formula & case & functional & RPA-corrected E$_{vac}$ (most electronegative element) [eV] \\
\hline
MnP-type PtSi & neutral Si-site vacancy (V$_\text{Si}$) & r²SCAN with the RPA's correction & 0.55 \\